Simulation summary

1. trigonal Ta2NbCN2 (space group P3m1), (11-20) surface plane, 7.4 Å film: GGA-PBEsol work function Φ 4.37 eV
2. tetragonal Hf4MnFe3 (space group P4/mmm): DFT-LDA (remark: doubtful: it includes the strain energy of another functional's geometry) E_f -0.36 eV per atom
3. monoclinic MnCo2Se6 (space group C2/m), two-dimensional structure, 2 layers: DFT-LDA work function Φ 5.27 eV
4. TiTa2 (space group I4/mmm), (110) surface, 7.0 Å film: vdW-DF-C09 near-Fermi-level density of states (DOS, window half-width ≈ 0.2 eV) 1.610 states/eV per atom